r2SCAN+SOC run on Cs1 Mg1 S3 Sc1 (Cmcm, orthorhombic) finished: magnitude of the valence-band spin splitting = 0.00 meV, α (VB spin splitting) = 0.00 eV Å, spin splitting of the conduction band = 0.00 meV, conduction-band spin-splitting constant α = 0.00 eV Å
r2SCAN+SOC run on Hg1 O6 Pd1 Te1 (P-31c, trigonal) finished: magnitude of the valence-band spin splitting = 0.00 meV, α (VB spin splitting) = 0.00 eV Å, spin splitting of the conduction band = 0.00 meV, conduction-band spin-splitting constant α = 0.00 eV Å
r2SCAN+SOC run on C14H19BrO4 (P2_1, monoclinic) finished: magnitude of the valence-band spin splitting = 0.00 meV, spin splitting of the conduction band = 0.00 meV
r2SCAN+SOC run on sodium octafluorotantalate (C2/c, monoclinic) finished: magnitude of the valence-band spin splitting = 0.00 meV, α (VB spin splitting) = 0.00 eV Å, spin splitting of the conduction band = 0.00 meV, conduction-band spin-splitting constant α = 0.00 eV Å
r2SCAN+SOC run on C4H5N3BrCl (P-1, triclinic) finished: magnitude of the valence-band spin splitting = 0.00 meV, α (VB spin splitting) = 0.00 eV Å, spin splitting of the conduction band = 0.00 meV, conduction-band spin-splitting constant α = 0.00 eV Å
r2SCAN+SOC run on lanthanum oxycarbonate (Cmcm, orthorhombic) finished: magnitude of the valence-band spin splitting = 0.00 meV, α (VB spin splitting) = 0.00 eV Å, spin splitting of the conduction band = 0.00 meV, conduction-band spin-splitting constant α = 0.00 eV Å
r2SCAN+SOC run on Ta2Co2AlSb (I-42d) finished: magnitude of the valence-band spin splitting = 8 meV, α (VB spin splitting) = 0.18 eV Å, spin splitting of the conduction band = 0.00 meV, conduction-band spin-splitting constant α = 0.06 eV Å
r2SCAN+SOC run on C7H5CuN4S (P2_1/c, monoclinic) finished: magnitude of the valence-band spin splitting = 0.00 meV, α (VB spin splitting) = 0.00 eV Å, spin splitting of the conduction band = 0.00 meV, conduction-band spin-splitting constant α = 0.00 eV Å
r2SCAN+SOC run on Ag1 F6 Li1 Si1 (P-31c, trigonal) finished: magnitude of the valence-band spin splitting = 0.00 meV, α (VB spin splitting) = 0.00 eV Å, spin splitting of the conduction band = 0.00 meV, conduction-band spin-splitting constant α = 0.00 eV Å
r2SCAN+SOC run on Hf1 Mg2 N4 Sn1 (P2/m, monoclinic) finished: magnitude of the valence-band spin splitting = 0.00 meV, α (VB spin splitting) = 0.00 eV Å, spin splitting of the conduction band = 0.00 meV, conduction-band spin-splitting constant α = 0.00 eV Å
r2SCAN+SOC run on LaVO4 (I41/a) finished: magnitude of the valence-band spin splitting = 0.00 meV, α (VB spin splitting) = 0.00 eV Å, spin splitting of the conduction band = 0.00 meV, conduction-band spin-splitting constant α = 0.00 eV Å
r2SCAN+SOC run on Cs3HIF (P21/m) finished: magnitude of the valence-band spin splitting = 0.00 meV, α (VB spin splitting) = 0.00 eV Å, spin splitting of the conduction band = 0.00 meV, conduction-band spin-splitting constant α = 0.00 eV Å